Simulation summary

Calculations on Zn on the Mn site (Zn_Mn) in MnFeAs (space group F-43m) (1 in 8) with SevenNet-l3i5 (machine-learned potential) yield a substitution energy of 1.34 eV. Calculations on the (10-11) surface plane of Ir3Co2 (space group R-3m) (6.9 Å film) with r²SCAN yield a density of states within about 0.2 eV of the Fermi level of 1.121 states/eV per atom, a spin polarisation near the Fermi level of -27.43 % and a largest spin moment on one atom of 2.208 μB. With LDA, we obtain for a sheet of W2S2SeTe (space group Cm) (1 layer) (remark: doubtful: it includes the strain energy of another functional's geometry) a formation energy of -0.65 eV/atom. With PBEsol, we obtain for Cu on the Co site (Cu_Co) (next to 4 Co, 6 Fe and 4 Ni) in Fe3Co3Ni (space group P1) (1 in 12) a substitution energy of 0.27 eV.